A surface Ru atom (bonded to 9 Ru, and to Ti of the adsorbate; level with the adsorbate-free surface's top heavy atom) beside intact adsorbed TiF4 on clean Ru(0001) surface (coverage 0.99 per nm²) was studied in r²SCAN+rVV10, where its smallest bond length d(Ru–Ru) equals 2.57 angstrom, its longest Ru–Ru bond length equals 2.82 angstrom and its surface–adsorbate Ru–Ti bond length equals 2.47 angstrom.